Calculated properties

[HISS] oxygen vacancy near the a-ZrO2/a-Al2O3 interface, distance to interface 2 = 4.1 Å, in a-ZrO2, Zr coordination number 3 (remark: one site in one model; shallow levels aren't counted; a lower structure may be missing): stable charge with the Fermi level at the VBM of amorphous ZrO2 = 2 e, stable charge with the Fermi level at the CBM of amorphous ZrO2 = 0.00 e
[DFT (r2SCAN)] beta-Si3N4 (P63/m), P on N's site, charge +2, on the N site with 3 Si at 1.73 Å: Bader charge of N (one atom 3.3 Å from the defect's centre) = -2.29 e